Computed values

When C14H10N4S2 in P21/c, #14 is calculated with r²SCAN+rVV10, the E_hull is 264 meV per atom, the energy of cohesion is 5.14 eV per atom and the ρ_calc is 1.60 g/cm3.
We ran HSE06 hybrid DFT on Sr2CaTaO6 in P21/c, #14 and found that its max abs(m) in O atomic spheres is 0.25 μ_B.